First-principles data

DFT-r2SCAN run on tetragonal Y2ScZn3 intermetallic [P4/mmm] finished: nearest neighbours (Sc–Zn) = 2.89 Å, nearest neighbours (Y–Zn) = 3.06 Å